{"compound": "SiI4 adsorbed on bare cubic TaN(100), distorted", "system": "coverage 0.65 per nm², intact", "method": "r²SCAN+rVV10", "remark": "partly dissociated, with a bond stretched by over 18%; the thin slab distorts; the surface is metastable, as it has a lower form; at best metastable, as a reacted form is lower in r2SCAN+rVV10", "adsorbate net charge from Bader analysis [e]": -0.86, "work function shift upon adsorption [eV]": 0.99}
{"compound": "SiH4 adsorbed on Si-terminated PtSi(011) (axes b < a < c) with 10.1 F per nm² adsorbed beforehand", "system": "1.58 nm² of surface per periodic cell", "method": "rev-vdW-DF2", "remark": "the surface itself rearranges; the layer rearranges into a lower form than its reference; an adsorbed state may be short-lived; it may split as it lands; the layer has a lower arrangement that the search missed; may include a further rebuilding of the surface", "q_ads (Bader) [e]": 0.02, "adsorbate-induced work function change [eV]": 0.02, "maximum harmonic vibrational wavenumber of the adsorbate [1/cm]": 2191}
{"compound": "pyridine on the bare GaP(110) surface", "system": "0.80 intact molecules per nm²", "method": "r²SCAN+rVV10", "adsorbate net charge from Bader analysis [e]": 0.08, "vacuum-level change caused by the adsorbate [eV]": -1.18}
{"compound": "cyclo[CCCH2CHCHCHCHCH2] adsorbed on Al/Cu-terminated θ-CuAl2(101)", "method": "rev-vdW-DF2", "q_ads (Bader) [e]": -2.52, "work function shift on adsorption at 1 adsorbate per 1.41 nm² [eV]": -0.27, "maximum harmonic vibrational wavenumber of the adsorbate [1/cm]": 3008}